At the HSE06 level, Bi3AlO6 [Cmc21] shows a calculated Eg of 3.70 eV.
At the HSE06 level, monoclinic Na16Pt7TiH16F64 [C2/m, monoclinic] shows a calculated Eg of 4.77 eV.
At the r2SCAN+rVV10 level, rhombohedral HgInPSe(10-11) surface [R3m, rhombohedral] shows an E_surf of 0.67 J m⁻².
At the r²SCAN level, Ba2In2O5 [Ima2] shows a ρ_calc of 6.33 g/cc, an energy relative to competing phases of 1 meV/atom and a cohesive energy (E_coh) of 4.88 eV/atom.